{"compound": "KMgBO3", "space_group": "P63/mmc", "method": "GGA-PBEsol", "hole mass (harmonic mean over directions) [m_e]": 1.249, "shear modulus (Hill average) [GPa]": 44.52, "Young's modulus (Hill average) [GPa]": 117.4, "Poisson's ratio (Hill average)": 0.319}